Computed values

Crystal & Case & Theory & Remark & Isotropic average of the static dielectric tensor & Static k-value in the a direction & Static permittivity ε$_{b}$ & Static dielectric tensor component ε$_{cc}$ \\
\hline
perovskite SrHfO$_{3}$:Mg,W (1 Mg_Hf + 1 W_Hf per 8 f.u.) & lowest-energy arrangement found, stress-free, space group P$\bar{1}$, pseudocubic axes with a ≤ b ≤ c, single domain at 0 K, clamped strain & PBEsol & the same calculation in r2SCAN+rVV10 missed its lab check & 38.0 & 42.6 & 40.5 & 31.0 \\